Computed values

Formula; System; Theory; Remark; Result
HfO2 (amorphous, 6.7 surface F per nm²); "reaction MoCl5 → MoCl4* + Cl* at a full inhibitor layer of butanethiol (bound by BuSH + F* → C4H9S* + HF; 4.2 per nm²), less one molecule per cell,, surface cell area 1.19 nm², p = 10 Pa"; transition-state theory on optB88-vdW//r2SCAN+rVV10; "not checked against measurements; in the adsorbed product the ligand only bridges to the surface; one patch of a glass that a learned potential made; the product can fall back, so it assumes a further step that takes 1 s; the slab has a lower form; with estimated vibrations"; "base-10 logarithm of the per-site net rate in s⁻¹ at 250 °C, assuming no competing reactions -9.4; base-10 logarithm of the per-site net rate in s⁻¹ at 400 °C, assuming no competing reactions -10.3; base-10 logarithm of the per-site net rate in s⁻¹ at 550 °C, assuming no competing reactions -10.8"
TiN(111), with a full layer of O in the places of the next N, and H on one O in three; "reaction O-H* + Mo(NtBu)2(NMe2)2 → O-Mo(NtBu)2(NMe2)* + HNMe2 (with further changes of bonds; Mo(NtBu)2(NMe2)2 = bis(tert-butylimido)bis(dimethylamido)molybdenum), 1.62 nm² cell"; optB88-vdW//r2SCAN+rVV10; "not checked against measurements; a structure isn't fully relaxed; other bonds change too"; "ΔE_r for forming the adsorbed products from the non-interacting reactants -2.77 eV; desorption energy of the gaseous by-product 0.77 eV"